DFT results

formula & case & theory & result \\
\hline
2×1 reconstruction of the clean Si(001) surface & neutral In atom on Si's site, 2.36 nm² supercell & r2SCAN+rVV10 & mean length of the In atom's bonds to the host (in the ninth atomic layer) 2.53 Å \\
clean Ge(001)-2×1 & neutral In atom on Ge's site, 1.28 nm² cell & r2SCAN+rVV10 & mean length of the In atom's bonds to the host (in the ninth atomic layer) 2.56 Å \\
clean GaN(11-20) & neutral In atom on Ga's site, 1.14 nm² cell & r2SCAN+rVV10 & average In-host bond distance d$_{avg}$ (surface atomic layer) 2.09 Å; mean distance from In in the second atomic layer to its bonded host neighbours 2.12 Å; average In–host bond length for In in the third atomic layer 2.12 Å; mean length of the In atom's bonds to the host (in the fourth atomic layer) 2.11 Å; mean length of the In atom's bonds to the host (in the fifth atomic layer) 2.11 Å \\